When β-CsSnI₃ is calculated with r2SCAN+rVV10 shifted to the HSE06 gap, the static refractive index n(0) is 2.68, the ε∞ is 7.19, the 589 nm refractive index is 3.06, the birefringence in the long-wavelength limit is 0.248, the birefringence at a wavelength of 589 nm is 0.022 and the absorption threshold for vertical transitions at α = 1 μm⁻¹ is 0.87 eV.